Simulation summary

Compound  Space group  System  Functional  Result
CdTeMoO6  -  isolated sheet  GGA-PBEsol  conduction band minimum below the vacuum level 4.76 eV
ordered Sn0.5Si0.5O2  No. 65  -  PBE0  theoretical energy band gap 4.73 eV
Na2Al2SiPb  No. 99  -  PET-OMat-S (machine-learned potential)  formation energy per atom -0.05 eV per atom
MoNiSi  F-43m  -  GGA-PBE  lowest zone-center optical phonon frequency (negative if imaginary) 233.9 cm-1
LiMo3S6  No. 164  at p = 1.5 GPa  PBE+D3(BJ)  lattice constant a 3.190 Å; lattice constant c 17.60 Å; volumetric mass density 5.217 g cm⁻³; nearest-neighbor distance averaged over all atoms 2.416 Å; shortest Mo–X distance (X in the first shell) 2.404 Å; distance from molybdenum to the furthest atom in its first coordination sphere 2.447 Å
SnPbSi2O8  Imm2  on the lattice of SnGeSi2O8  mBJ  theoretical energy band gap 3.92 eV
Sn2NS  No. 123  -  PET-MAD-S 1.6 (machine-learned potential)  formation energy per atom 0.42 eV per atom
ordered Al0.25Ga0.75As  No. 8  Cm ordering, 46% unlike pairs  LDA  volumetric mass density 4.981 g cm⁻³; nearest-neighbor distance averaged over all atoms 2.435 Å; lattice constant a 13.09 Å; cell length b 7.940 Å; lattice constant c 9.492 Å; interaxial angle β in the conventional cell 133.6 deg